r2SCAN with spin–orbit coupling gives C12H16FNO4 in P-1 a valence-band spin splitting of 0.00 meV, a spin-splitting coefficient α_VB of 0.00 eV Å, a conduction band spin-splitting energy of 0.00 meV and a spin-splitting coefficient α_CB of 0.00 eV Å.

r2SCAN with spin–orbit coupling gives CsSb2S4 in P-1, No. 2 a valence-band spin splitting of 0.00 meV, a spin-splitting coefficient α_VB of 0.00 eV Å, a conduction band spin-splitting energy of 0.00 meV and a spin-splitting coefficient α_CB of 0.00 eV Å.

r2SCAN with spin–orbit coupling predicts that Na3SF in Pnma, No. 62 has a valence-band spin splitting of 0.00 meV, a spin-splitting coefficient α_VB of 0.00 eV Å, a conduction band spin-splitting energy of 0.00 meV and a spin-splitting coefficient α_CB of 0.00 eV Å.

r2SCAN with spin–orbit coupling predicts that Sr2MgHfS5 in Cmc21 has a valence-band spin splitting of 0.00 meV, a spin-splitting coefficient α_VB of 0.05 eV Å and a conduction band spin-splitting energy of 0.00 meV.

r2SCAN with spin–orbit coupling gives C2H5N3OS in P21/c, No. 14 a valence-band spin splitting of 0.00 meV, a spin-splitting coefficient α_VB of 0.00 eV Å, a conduction band spin-splitting energy of 0.00 meV and a spin-splitting coefficient α_CB of 0.00 eV Å.

r2SCAN with spin–orbit coupling gives Ag2SrGeSe4 in Pmn21, No. 31 a valence-band spin splitting of 3 meV, a spin-splitting coefficient α_VB of 0.12 eV Å, a conduction band spin-splitting energy of 0.00 meV and a spin-splitting coefficient α_CB of 0.05 eV Å.

r2SCAN with spin–orbit coupling gives GaAuS2 in I-42d, No. 122 a valence-band spin splitting of 24 meV, a spin-splitting coefficient α_VB of 0.42 eV Å, a conduction band spin-splitting energy of 0.00 meV and a spin-splitting coefficient α_CB of 0.39 eV Å.

r2SCAN with spin–orbit coupling predicts that Ga2PbS4 in Fddd, No. 70 has a valence-band spin splitting of 0.00 meV, a spin-splitting coefficient α_VB of 0.00 eV Å, a conduction band spin-splitting energy of 0.00 meV and a spin-splitting coefficient α_CB of 0.00 eV Å.

r2SCAN with spin–orbit coupling predicts that Bi2MgS4 in Fd-3m has a valence-band spin splitting of 0.00 meV, a spin-splitting coefficient α_VB of 0.00 eV Å, a conduction band spin-splitting energy of 0.00 meV and a spin-splitting coefficient α_CB of 0.00 eV Å.

r2SCAN with spin–orbit coupling predicts that TlCdSF in R-3m has a valence-band spin splitting of 0.00 meV, a spin-splitting coefficient α_VB of 0.00 eV Å, a conduction band spin-splitting energy of 0.00 meV and a spin-splitting coefficient α_CB of 0.00 eV Å.

r2SCAN with spin–orbit coupling gives HfBaLi2S4 in I-42m, No. 121 a valence-band spin splitting of 0.00 meV, a spin-splitting coefficient α_VB of 0.06 eV Å and a conduction band spin-splitting energy of 81 meV.

r2SCAN with spin–orbit coupling gives NH4CsF2 in Pnma a valence-band spin splitting of 0.00 meV, a spin-splitting coefficient α_VB of 0.00 eV Å, a conduction band spin-splitting energy of 0.00 meV and a spin-splitting coefficient α_CB of 0.00 eV Å.